Simulation summary

Crystal, Symmetry, Case, Theory, Remark, Result
Mo3Al, Pm-3n, "dissolved Cr, rich limits set by the pure elements or spontaneous vacancies, ignoring other compounds", RPBE on r2SCAN geometries, the same calculation in r2SCAN missed its lab check; this route is in doubt, "equilibrium activation energy of diffusion by Mo vacancies, from its most stable site (Mo-rich) 5.96 eV; equilibrium activation energy of diffusion by Mo vacancies, from its most stable site (Al-rich) 5.65 eV"
"Si0.5Ge0.5(100)-(2×1), with one Cl on each dimer atom", -, "Si atom (in SiH3; bonded to 3 H, and to Cl of the surface) of reacted Si2H6 (split into ClH3Si (with Cl from the slab, with no bond to the surface) and SiH3 (on Ge)), coverage 0.82 per nm²", r2SCAN ΔSCF on r2SCAN+rVV10 geometries, not checked against measurements; one random arrangement of the alloy; other products may be lower, core-level Si 2p3/2 binding-energy shift (relative to Si bonded to 3 H and Si in gaseous Si2H6) 0.29 eV; initial-state part of the Si 2p3/2 shift (relative to Si bonded to 3 H and Si in gaseous Si2H6) 1.27 eV; final-state (screening) part of the Si 2p3/2 shift (relative to Si bonded to 3 H and Si in gaseous Si2H6) -0.98 eV